Calculated properties

At the PBEsol with the coupling to phonons level, Zr3Ga [Pm-3m, No. 221] shows a Sommerfeld coefficient of 8.10 mJ/(mol K²).

At the r2SCAN level, NaCl-type indium phosphide shows a magnetic moment of 0.0 Bohr magnetons per atom.

At the HSE06 level, CsTaO2F2 [P4/mmm, No. 123] shows a theoretical VBM–CBM gap of 3.5 eV.

According to r2SCAN, Ba2MoO5 [P4mm, No. 99] has a volume of 18 Å³ per atom.